{"formula": "Al3Pt2", "sg": "P-3m1", "case": "off-center O on Pt's site", "xc": "DFT-r2SCAN", "remark": "not checked against measurements; a lower pair with a displaced host atom isn't counted", "formation energy relative to the most stable O site in the extreme Pt-rich limit, where a native defect has zero formation energy [eV]": 0.62}
{"formula": "Al3Ta", "sg": "I4/mmm", "case": "Al vacancy adjacent to O in an interstitial position (V_{Al}–O_{i}), empty 2b Al site, TiAl3-type (D0_22) structure", "xc": "DFT-PBEsol", "remark": "not checked against measurements; probably only metastable against splitting into two defects", "formation energy relative to the most stable O site in the extreme Al-rich limit, where a native defect has zero formation energy [eV]": 3.39, "formation energy relative to the most stable O site in the extreme Ta-rich limit, where a native defect has zero formation energy [eV]": 0.74, "formation energy relative to the most stable O site, at the midpoint of the chemical potential range [eV]": 1.88}